- Ba₃FeO₉Ta₂ [P-3m1], (0001) face: r2SCAN (remark: may be polar) surface energy 1.38 J/m2
- iron(II) thiocyanate [C2/m], (111) face: r2SCAN surface energy 0.12 J/m2
- ordered ZnGe₀.₅Si₀.₅N₂ [P2₁], (101) face: r2SCAN surface energy 1.91 J/m2
- beta-Sn [I41/amd], (112) surface: r2SCAN (remark: perhaps lowered by a distortion) surface energy 0.46 J/m2; vs lab value: Sn (I41/amd): mean surface energy = 0.685 J/m² (in Sn vapour, wire stretching)
- monoclinic Cu₂S₃Si [Cc], (110) face, different surface termination: r2SCAN+rVV10 surface energy 0.69 J/m2
- In₅Li₂ [P4/mbm], (310) face: r2SCAN surface energy 0.49 J/m2
- B₃NbW [Cmcm], (131) face: r2SCAN surface energy 2.15 J/m2
- SnSb3 [R-3m], (02-21) surface: r2SCAN+rVV10 surface energy 0.46 J/m2
- Cu₄Hf₃Si₄ [Immm], (121) face: r2SCAN surface energy 1.51 J/m2
- SnTe₄Ti [Cmc2₁], (010) face: r2SCAN+rVV10 surface energy 0.18 J/m2
- Er2V2O7 [Fd-3m], (110) surface: r2SCAN surface energy 1.21 J/m2
- bismuth triazide [P-1], (111) face: r2SCAN+D4 surface energy 0.28 J/m2